{"formula": "lead titanate", "sg": "Pm-3m", "xc": "revPBE", "calculated min. direct gap [eV]": 1.580}
{"formula": "Al2PSb", "sg": "R3m", "xc": "HSE", "calculated min. direct gap [eV]": 1.112}
{"formula": "Sn2GeSiN4", "sg": "Pmc21", "xc": "HSE06@PBE", "calculated min. direct gap [eV]": 1.624}
{"formula": "lithium indium oxide", "sg": "R-3m", "case": "uniaxially strained by +1.5% along [0001]", "xc": "GW (G0W0 from PBE)", "calculated min. direct gap [eV]": 3.995}
{"formula": "Ta2LiNaO6", "sg": "R3", "xc": "HSE06@PBE", "calculated min. direct gap [eV]": 5.192}
{"formula": "AlGaCu2O4", "sg": "Pnnm", "xc": "HSEsol", "calculated min. direct gap [eV]": 3.071}
{"formula": "Ge3Si", "sg": "P3m1", "case": "uniaxially strained by -1% along [0001]", "xc": "HSE", "calculated min. direct gap [eV]": 0.540}
{"formula": "InYN2", "sg": "P4/nmm", "case": "ε = +1.6% along [110], all other strain components zero", "xc": "HSE06@PBE", "calculated min. direct gap [eV]": 1.794}